{"compound": "LaYNb2O8", "space_group": "C2", "system": "neutral Nb vacancy (site 1 of 2), 24-atom cell", "method": "DFT-PBE", "net spin moment of the cell [μB]": 5, "largest spin moment on one atom [μB]": 0.922}
{"compound": "CsLiTeO4", "space_group": "I-4", "system": "(100)-oriented surface, 9.1 Å film", "method": "HSE06@PBE", "theoretical band gap [eV]": 4.48}
{"compound": "SnGeSb2Te5", "space_group": "Cm", "method": "DFT-PBEsol", "volume [Å³ per atom]": 31.1}
{"compound": "Co3NiSi4", "space_group": "R3", "system": "point defect V_Ni^{0}, 32-atom cell", "method": "DFT-r2SCAN", "density of states within about 0.4 eV of the Fermi level [states/eV per atom]": 0.333}
{"compound": "Si2CGe", "space_group": "P6_3mc", "method": "DFT-PBEsol", "theoretical band gap [eV]": 0.00}
{"compound": "ZrCo2", "space_group": "Fd-3m", "system": "point defect V_Zr^{0}, 24-atom cell, Zr-rich", "method": "SevenNet-l3i5 (machine-learned potential)", "formation energy [eV]": 1.66}
{"compound": "β-MgCl2", "space_group": "P-3m1", "method": "RPBE+D3", "theoretical band gap [eV]": 5.75, "experiment": "MgCl2 (R-3m): band gap 9.2 eV"}
{"compound": "Mg6TeSeO12", "space_group": "R-3", "method": "rSCAN", "remark": "doubtful: it includes the strain energy of another functional's geometry", "formation energy [eV per atom]": -2.30}
{"compound": "Ag2In3", "space_group": "P-3m1", "system": "(10-10) surface, 8.3 Å film", "method": "PW91", "remark": "doubtful: it includes the strain energy of another functional's geometry", "surface energy [J/m²]": 0.60}
{"compound": "Ti9WGe6", "space_group": "Amm2", "system": "neutral W-on-Ti antisite (site 4 of 4), 32-atom cell, from the pure elements", "method": "PET-OMAD-S (machine-learned potential)", "formation energy [eV]": 1.37}
{"compound": "Cd2SnO4", "space_group": "Pbam", "system": "(010)-oriented surface, 10.1 Å film", "method": "DFT-PBE", "theoretical band gap [eV]": 0.67}
{"compound": "In2Ga4P3Sb3", "space_group": "Pmm2", "method": "PBE+D3", "density of states within about 0.4 eV of the Fermi level [states/eV per atom]": 0.046}
{"compound": "Sr", "space_group": "Im-3m", "system": "(311)-oriented surface, 8.0 Å film", "method": "AM05", "density of states within about 0.2 eV of the Fermi level [states/eV per atom]": 0.955}
{"compound": "HfVSe4", "space_group": "P2/m", "system": "atomically thin sheet, 1 layer", "method": "PBE+D3(BJ)", "cleavage energy [J/m²]": 0.53}
{"compound": "2H-VS2", "system": "atomically thin sheet, 4 layers", "method": "PBE+D3(BJ)", "magnetic moment [μB per atom]": 0.28}
{"compound": "NbMo3S4Se4", "space_group": "Pm", "method": "optB88-vdW", "density of states within about 0.4 eV of the Fermi level [states/eV per atom]": 0.316}